DFT results

| Formula | Functional | Remark | Result |
|---|---|---|---|
| glassy P5Se35S60 (at.%) | r2SCAN with HSE06's shift | a learned potential made the glass; this method failed a lab check: Tauc gap, between like materials | calculated Tauc band gap 1.96 eV |
| glassy (HfO2)0.75(Ta2O5)0.194(Al2O3)0.056 | r2SCAN with HSE06's shift | a learned potential made the glass | calculated Tauc band gap 4.90 eV; refractive index at a wavelength of 633 nm 2.074 |
| amorphous Si75B25 oxide | r2SCAN with HSE06's shift | a learned potential made the glass | calculated Tauc band gap 8.29 eV; refractive index at a wavelength of 633 nm 1.458 |
| amorphous Si57K30P13 oxide | r2SCAN with HSE06's shift | a learned potential made the glass | calculated Tauc band gap 6.54 eV; refractive index at a wavelength of 633 nm 1.478 |
| amorphous Si58B32P10 oxide | r2SCAN with HSE06's shift | a learned potential made the glass | calculated Tauc band gap 7.28 eV; refractive index at a wavelength of 633 nm 1.458 |
| glassy Hf0.52Si0.48O0.8N0.8 | r2SCAN with HSE06's shift | a learned potential made the glass | calculated Tauc band gap 3.73 eV; refractive index at a wavelength of 633 nm 2.174 |
| glassy Si0.78Al0.22O0.3N1.06 | r2SCAN with HSE06's shift | a learned potential made the glass | calculated Tauc band gap 4.82 eV; refractive index at a wavelength of 633 nm 1.938 |
| amorphous Sb45As5Se50 | r2SCAN with HSE06's shift | a learned potential made the glass; this method failed a lab check: Tauc gap, between like materials | calculated Tauc band gap 1.04 eV |
| glassy Ge25Sb15Se60 (at.%) | r2SCAN with HSE06's shift | a learned potential made the glass; this method failed a lab check: Tauc gap, between like materials | calculated Tauc band gap 1.42 eV |
| glassy (SiO2)0.59(CaO)0.254(B2O3)0.081(Al2O3)0.075 | r2SCAN with HSE06's shift | a learned potential made the glass | calculated Tauc band gap 6.94 eV; refractive index at a wavelength of 633 nm 1.556 |
| amorphous P9Se66Te25 | r2SCAN with HSE06's shift | a learned potential made the glass; this method failed a lab check: Tauc gap, between like materials | calculated Tauc band gap 1.05 eV |
| glassy (B2O3)0.286(SiO2)0.571(Al2O3)0.143 | r2SCAN with HSE06's shift | a learned potential made the glass | calculated Tauc band gap 7.42 eV; refractive index at a wavelength of 633 nm 1.469 |
| glassy P5Te10Se85 (at.%) | r2SCAN with HSE06's shift | a learned potential made the glass; this method failed a lab check: Tauc gap, between like materials | calculated Tauc band gap 1.30 eV |
| amorphous Si65B18P17 oxide | r2SCAN with HSE06's shift | a learned potential made the glass | calculated Tauc band gap 7.83 eV; refractive index at a wavelength of 633 nm 1.469 |
| glassy (B2O3)0.512(MgO)0.425(Al2O3)0.063 | r2SCAN with HSE06's shift | a learned potential made the glass | calculated Tauc band gap 6.99 eV; refractive index at a wavelength of 633 nm 1.573 |
| glassy Al0.5Si0.5O1.52N0.15 | r2SCAN with HSE06's shift | a learned potential made the glass | calculated Tauc band gap 5.95 eV; refractive index at a wavelength of 633 nm 1.631 |
| amorphous As43Se57 | r2SCAN with HSE06's shift | a learned potential made the glass; this method failed a lab check: Tauc gap, between like materials | calculated Tauc band gap 1.54 eV |
| glassy Si17Te83 (at.%) | r2SCAN with HSE06's shift | a learned potential made the glass; this method failed a lab check: Tauc gap, between like materials | calculated Tauc band gap 0.721 eV |
| glassy Si0.78Mg0.22O1.41N0.25 | r2SCAN with HSE06's shift | a learned potential made the glass | calculated Tauc band gap 5.81 eV; refractive index at a wavelength of 633 nm 1.608 |
| non-crystalline Si0.51Al0.25Y0.24OxNy (N/(N+O) = 0.08) | r2SCAN with HSE06's shift | a learned potential made the glass | calculated Tauc band gap 5.66 eV; refractive index at a wavelength of 633 nm 1.713 |
| glassy (SiO2)0.701(Na2O)0.195(Al2O3)0.104 | r2SCAN with HSE06's shift | a learned potential made the glass | calculated Tauc band gap 6.07 eV; refractive index at a wavelength of 633 nm 1.490 |
| glassy (Ta2O5)0.45(Bi2O3)0.351(TiO2)0.198 | r2SCAN with HSE06's shift | a learned potential made the glass | calculated Tauc band gap 4.04 eV; refractive index at a wavelength of 633 nm 2.280 |
| glassy (HfO2)0.594(La2O3)0.143(SiO2)0.263 | r2SCAN with HSE06's shift | a learned potential made the glass | calculated Tauc band gap 5.81 eV; refractive index at a wavelength of 633 nm 1.951 |
| glassy Ge26Te74 (at.%) | r2SCAN with HSE06's shift | a learned potential made the glass; this method failed a lab check: Tauc gap, between like materials | calculated Tauc band gap 0.604 eV |